First-principles data

Ge2SeS, two-dimensional crystal
functional: SCAN
remark: doubtful: it includes the strain energy of another functional's geometry
E_mix (reference: GeSe and GeS sheets of the same type): 3.200 meV atom⁻¹

AlWN2 [#156]
functional: DFT (PBEsol)
Debye temperature derived from elastic moduli: 507.1 K